{"compound": "SnRhNi", "space_group": "P4/nmm, no. 129", "system": "119Sn Mössbauer spectrum", "method": "DFT-r2SCAN", "isomeric shift of Sn referred to CaSnO₃ or SnO₂ [mm/s]": 1.48, "quadrupole splitting ΔEQ of Sn [mm/s]": 0.35, "Vzz at the Sn nucleus [×10²¹ V/m²]": -4.25, "EFG asymmetry (Sn)": 0.00}
{"compound": "SnPtPdSc", "space_group": "F4̄3m, no. 216", "system": "119Sn Mössbauer spectrum", "method": "DFT-r2SCAN", "isomeric shift of Sn referred to CaSnO₃ or SnO₂ [mm/s]": 1.41, "quadrupole splitting ΔEQ of Sn [mm/s]": 0.00}
{"compound": "SnAlAu₃Ca", "space_group": "C2/c, no. 15", "system": "119Sn Mössbauer spectrum", "method": "DFT-r2SCAN", "isomeric shift of Sn referred to CaSnO₃ or SnO₂ [mm/s]": 2.28, "quadrupole splitting ΔEQ of Sn [mm/s]": -1.67, "Vzz at the Sn nucleus [×10²¹ V/m²]": 19.9, "EFG asymmetry (Sn)": 0.23}
{"compound": "SnGaIn", "space_group": "I4mm, no. 107", "system": "119Sn Mössbauer spectrum", "method": "DFT-r2SCAN", "isomeric shift of Sn referred to CaSnO₃ or SnO₂ [mm/s]": 2.81, "quadrupole splitting ΔEQ of Sn [mm/s]": 0.31, "Vzz at the Sn nucleus [×10²¹ V/m²]": -3.76, "EFG asymmetry (Sn)": 0.00}
{"compound": "titanium tin carbide MAX phase", "space_group": "P6₃/mmc, no. 194", "system": "119Sn Mössbauer spectrum", "method": "DFT-r2SCAN", "isomeric shift of Sn referred to CaSnO₃ or SnO₂ [mm/s]": 2.04, "quadrupole splitting ΔEQ of Sn [mm/s]": 2.44, "Vzz at the Sn nucleus [×10²¹ V/m²]": -29.5, "EFG asymmetry (Sn)": 0.00}
{"compound": "SnMn₂F₆", "space_group": "C2/m, no. 12", "system": "119Sn Mössbauer spectrum", "method": "DFT-r2SCAN", "isomeric shift of Sn referred to CaSnO₃ or SnO₂ [mm/s]": 4.59, "quadrupole splitting ΔEQ of Sn [mm/s]": -0.53, "Vzz at the Sn nucleus [×10²¹ V/m²]": 6.30, "EFG asymmetry (Sn)": 0.36}
{"compound": "Ta2Ru5SnB2", "space_group": "P4/mbm", "system": "119Sn Mössbauer spectrum", "method": "DFT-r2SCAN", "isomeric shift of Sn referred to CaSnO₃ or SnO₂ [mm/s]": 1.23, "quadrupole splitting ΔEQ of Sn [mm/s]": -0.68, "Vzz at the Sn nucleus [×10²¹ V/m²]": 8.15, "EFG asymmetry (Sn)": 0.00}
{"compound": "SnPtNb₁₄", "space_group": "Cmmm, no. 65", "system": "119Sn Mössbauer spectrum", "method": "DFT-r2SCAN", "isomeric shift of Sn referred to CaSnO₃ or SnO₂ [mm/s]": 1.54, "quadrupole splitting ΔEQ of Sn [mm/s]": -0.18, "Vzz at the Sn nucleus [×10²¹ V/m²]": 1.94, "EFG asymmetry (Sn)": 0.94}
{"compound": "TcSnF₆", "space_group": "R3̄, no. 148", "system": "119Sn Mössbauer spectrum", "method": "DFT-r2SCAN", "isomeric shift of Sn referred to CaSnO₃ or SnO₂ [mm/s]": 4.60, "quadrupole splitting ΔEQ of Sn [mm/s]": 0.16, "Vzz at the Sn nucleus [×10²¹ V/m²]": -1.92, "EFG asymmetry (Sn)": 0.00}
{"compound": "Sn₂MnBaSe₄", "space_group": "Cmcm, no. 63", "system": "119Sn Mössbauer spectrum", "method": "r²SCAN+rVV10", "isomeric shift of Sn referred to CaSnO₃ or SnO₂ [mm/s]": 3.85, "quadrupole splitting ΔEQ of Sn [mm/s]": -0.25, "Vzz at the Sn nucleus [×10²¹ V/m²]": 2.95, "EFG asymmetry (Sn)": 0.29}
{"compound": "SnGa₃Au₄Ca₂", "space_group": "P4̄m2, no. 115", "system": "119Sn Mössbauer spectrum", "method": "DFT-r2SCAN", "isomeric shift of Sn referred to CaSnO₃ or SnO₂ [mm/s]": 1.92, "quadrupole splitting ΔEQ of Sn [mm/s]": 0.74, "Vzz at the Sn nucleus [×10²¹ V/m²]": -8.92, "EFG asymmetry (Sn)": 0.00}
{"compound": "SnVTi₂", "space_group": "Ama2, no. 40", "system": "119Sn Mössbauer spectrum", "method": "DFT-r2SCAN", "isomeric shift of Sn referred to CaSnO₃ or SnO₂ [mm/s]": 1.48, "quadrupole splitting ΔEQ of Sn [mm/s]": -0.22, "Vzz at the Sn nucleus [×10²¹ V/m²]": 2.67, "EFG asymmetry (Sn)": 0.05}
{"compound": "SnAuSr₄", "space_group": "C2/c, no. 15", "system": "119Sn Mössbauer spectrum", "method": "DFT-r2SCAN", "isomeric shift of Sn referred to CaSnO₃ or SnO₂ [mm/s]": 1.94, "quadrupole splitting ΔEQ of Sn [mm/s]": -0.71, "Vzz at the Sn nucleus [×10²¹ V/m²]": 8.60, "EFG asymmetry (Sn)": 0.02}
{"compound": "KNa2SnF8", "space_group": "P2/m", "system": "119Sn Mössbauer spectrum", "method": "DFT-r2SCAN", "isomeric shift of Sn referred to CaSnO₃ or SnO₂ [mm/s]": -0.30, "quadrupole splitting ΔEQ of Sn [mm/s]": -0.27, "Vzz at the Sn nucleus [×10²¹ V/m²]": 2.93, "EFG asymmetry (Sn)": 0.84}
{"compound": "Sn₂CuIr", "space_group": "P3̄m1, no. 164", "system": "119Sn Mössbauer spectrum", "method": "DFT-r2SCAN", "isomeric shift of Sn referred to CaSnO₃ or SnO₂ [mm/s]": 1.84, "quadrupole splitting ΔEQ of Sn [mm/s]": -0.75, "Vzz at the Sn nucleus [×10²¹ V/m²]": 9.07, "EFG asymmetry (Sn)": 0.00}
{"compound": "NpSn2S4", "space_group": "Cmmm", "system": "119Sn Mössbauer spectrum", "method": "r²SCAN+rVV10", "isomeric shift of Sn referred to CaSnO₃ or SnO₂ [mm/s]": 3.86, "quadrupole splitting ΔEQ of Sn [mm/s]": -0.08, "EFG asymmetry (Sn)": 0.23}
{"compound": "SnIr₂LaP", "space_group": "P4/nmm, no. 129", "system": "119Sn Mössbauer spectrum", "method": "DFT-r2SCAN", "isomeric shift of Sn referred to CaSnO₃ or SnO₂ [mm/s]": 1.54, "quadrupole splitting ΔEQ of Sn [mm/s]": 0.27, "Vzz at the Sn nucleus [×10²¹ V/m²]": -3.25, "EFG asymmetry (Sn)": 0.00}
{"compound": "SnNb₃Ta₄", "space_group": "P4/mmm, no. 123", "system": "119Sn Mössbauer spectrum", "method": "DFT-r2SCAN", "isomeric shift of Sn referred to CaSnO₃ or SnO₂ [mm/s]": 1.32, "quadrupole splitting ΔEQ of Sn [mm/s]": -0.16, "Vzz at the Sn nucleus [×10²¹ V/m²]": 1.89, "EFG asymmetry (Sn)": 0.00}
{"compound": "SnTi₅Si₂", "space_group": "I4/mcm, no. 140", "system": "119Sn Mössbauer spectrum", "method": "DFT-r2SCAN", "isomeric shift of Sn referred to CaSnO₃ or SnO₂ [mm/s]": 1.65, "quadrupole splitting ΔEQ of Sn [mm/s]": -0.35, "Vzz at the Sn nucleus [×10²¹ V/m²]": 4.26, "EFG asymmetry (Sn)": 0.00}
{"compound": "Sn₂In₃RuY₃", "space_group": "P6̄2m, no. 189", "system": "119Sn Mössbauer spectrum", "method": "DFT-r2SCAN", "isomeric shift of Sn referred to CaSnO₃ or SnO₂ [mm/s]": 1.79, "quadrupole splitting ΔEQ of Sn [mm/s]": 1.03, "Vzz at the Sn nucleus [×10²¹ V/m²]": -12.4, "EFG asymmetry (Sn)": 0.00}
{"compound": "Sn₂In₂Ag₃", "space_group": "C2/m, no. 12", "system": "119Sn Mössbauer spectrum", "method": "DFT-r2SCAN", "isomeric shift of Sn referred to CaSnO₃ or SnO₂ [mm/s]": 2.53, "quadrupole splitting ΔEQ of Sn [mm/s]": -0.62, "Vzz at the Sn nucleus [×10²¹ V/m²]": 7.39, "EFG asymmetry (Sn)": 0.24}
{"compound": "SnFe₂Sr₃O₉", "space_group": "P3̄m1, no. 164", "system": "119Sn Mössbauer spectrum", "method": "DFT-r2SCAN", "isomeric shift of Sn referred to CaSnO₃ or SnO₂ [mm/s]": 0.08, "quadrupole splitting ΔEQ of Sn [mm/s]": 0.07, "Vzz at the Sn nucleus [×10²¹ V/m²]": -0.89, "EFG asymmetry (Sn)": 0.00}
{"compound": "Sn₄In₄Sr", "space_group": "P4₂/nmc, no. 137", "system": "119Sn Mössbauer spectrum", "method": "DFT-r2SCAN", "isomeric shift of Sn referred to CaSnO₃ or SnO₂ [mm/s]": 2.76, "quadrupole splitting ΔEQ of Sn [mm/s]": 0.84, "Vzz at the Sn nucleus [×10²¹ V/m²]": -9.26, "EFG asymmetry (Sn)": 0.75}
{"compound": "UFe5Sn", "space_group": "Pnma", "system": "119Sn Mössbauer spectrum", "method": "DFT-r2SCAN", "isomeric shift of Sn referred to CaSnO₃ or SnO₂ [mm/s]": 1.52, "quadrupole splitting ΔEQ of Sn [mm/s]": -0.51, "Vzz at the Sn nucleus [×10²¹ V/m²]": 5.58, "EFG asymmetry (Sn)": 0.85}
{"compound": "SrAu10Sn", "space_group": "Pmmm", "system": "119Sn Mössbauer spectrum", "method": "DFT-r2SCAN", "isomeric shift of Sn referred to CaSnO₃ or SnO₂ [mm/s]": 3.26, "quadrupole splitting ΔEQ of Sn [mm/s]": -0.79, "Vzz at the Sn nucleus [×10²¹ V/m²]": 9.15, "EFG asymmetry (Sn)": 0.49}
{"compound": "SnMn₃Cs₄Br₁₂", "space_group": "Im3̄m, no. 229", "system": "119Sn Mössbauer spectrum", "method": "r²SCAN+rVV10", "isomeric shift of Sn referred to CaSnO₃ or SnO₂ [mm/s]": 4.15, "quadrupole splitting ΔEQ of Sn [mm/s]": 0.00}
{"compound": "SnGa₂Y₂", "space_group": "Cmmm, no. 65", "system": "119Sn Mössbauer spectrum", "method": "DFT-r2SCAN", "isomeric shift of Sn referred to CaSnO₃ or SnO₂ [mm/s]": 1.85, "quadrupole splitting ΔEQ of Sn [mm/s]": -0.90, "Vzz at the Sn nucleus [×10²¹ V/m²]": 10.2, "EFG asymmetry (Sn)": 0.63}
{"compound": "Y12Cu6Sn", "space_group": "Im-3", "system": "119Sn Mössbauer spectrum", "method": "DFT-r2SCAN", "isomeric shift of Sn referred to CaSnO₃ or SnO₂ [mm/s]": 1.66, "quadrupole splitting ΔEQ of Sn [mm/s]": 0.00}
{"compound": "SnAl₃RuNi₄La₆", "space_group": "P6̄m2, no. 187", "system": "119Sn Mössbauer spectrum", "method": "DFT-r2SCAN", "isomeric shift of Sn referred to CaSnO₃ or SnO₂ [mm/s]": 1.92, "quadrupole splitting ΔEQ of Sn [mm/s]": -0.89, "Vzz at the Sn nucleus [×10²¹ V/m²]": 10.7, "EFG asymmetry (Sn)": 0.00}
{"compound": "SnCdKBr₅", "space_group": "C2/c, no. 15", "system": "119Sn Mössbauer spectrum", "method": "r²SCAN+rVV10", "isomeric shift of Sn referred to CaSnO₃ or SnO₂ [mm/s]": 4.23, "quadrupole splitting ΔEQ of Sn [mm/s]": 0.65, "Vzz at the Sn nucleus [×10²¹ V/m²]": -7.88, "EFG asymmetry (Sn)": 0.14}
{"compound": "NASICON-type Ti₄SnP₆O₂₄", "system": "119Sn Mössbauer spectrum", "method": "DFT-r2SCAN", "isomeric shift of Sn referred to CaSnO₃ or SnO₂ [mm/s]": 4.53, "quadrupole splitting ΔEQ of Sn [mm/s]": 0.80, "Vzz at the Sn nucleus [×10²¹ V/m²]": -9.60, "EFG asymmetry (Sn)": 0.00}
{"compound": "SnAgRb₂Br₅", "space_group": "Cmc2₁, no. 36", "system": "119Sn Mössbauer spectrum", "method": "r²SCAN+rVV10", "isomeric shift of Sn referred to CaSnO₃ or SnO₂ [mm/s]": 4.22, "quadrupole splitting ΔEQ of Sn [mm/s]": -0.23, "Vzz at the Sn nucleus [×10²¹ V/m²]": 2.44, "EFG asymmetry (Sn)": 0.94}